(In, F) co-substituted perovskite BaTiO3 (1 In on Ti sites and 1 F on O sites per 8 formula units), most favorable arrangement found, cell and ions relaxed, space group P1, referred to pseudo-cubic axes a ≤ b ≤ c by LDA (remark: the same calculation in r2SCAN+rVV10 missed its lab check; the cell is polar, so this may be a frozen ferroelectric's response) -> soft-mode frequency ωs in the a direction 134 cm-1, soft TO mode frequency for E ∥ b 165 cm-1, frequency of the c-polarised soft phonon 160 cm-1, relative weight of the soft mode in the phonon part of the permittivity (E ∥ a) 0.27, fractional soft-mode contribution to ε_ion along b 0.13, soft-mode share of the c-axis lattice permittivity 0.15